Simulation summary

1. rhombohedral Ti2Ru4PtAl3 (R3m), (11-20) surface, 8.5 Å film: DFT (r2SCAN) vacuum work function 4.67 eV
2. Rh3Zn2Sb (P-3m1), (11-20) surface, 6.5 Å film: SCAN+rVV10 vacuum work function 4.86 eV
3. tetragonal Ti2TaMn (P4/mmm), (1 1 0) surface, 12.6 Å film: DFT (r2SCAN) vacuum work function 4.51 eV
4. tetragonal NbRu5Si4 (P4/mmm), (1 0 1) surface, 8.6 Å film: r2SCAN+rVV10 vacuum work function 4.31 eV
5. rhombohedral CoPt2Ni (R-3m), (11-20) surface, 8.0 Å film: HISS vacuum work function 4.56 eV
6. hexagonal Y2IrGa3 (P63/mmc), (10-10) surface, 9.4 Å film: hybrid DFT (HSE06) vacuum work function 3.13 eV
7. V6Mo2Mn (C2/m), (010) surface, 8.5 Å film: WC vacuum work function 4.49 eV
8. RuPtNi2 (I-4m2), (100) surface, 7.3 Å film: DFT (LDA) vacuum work function 5.51 eV
9. orthorhombic TaNiP (Pnma), (1 0 0) surface, 6.0 Å film: hybrid DFT (HSE06) vacuum work function 5.05 eV
10. tetragonal Zr4TaC4 (I4/m), (1 0 0) surface, 7.3 Å film: DFT (PBEsol) vacuum work function 3.41 eV
11. orthorhombic NbPt (Pmma), (1 0 0) surface, 11.5 Å film: GAM vacuum work function 4.53 eV
12. 4H-Ag (P63/mmc), (10-11) surface, 9.0 Å film: MS-PBEl vacuum work function 4.25 eV; vs experiment: Ag (Fm-3m): work function 4.52 eV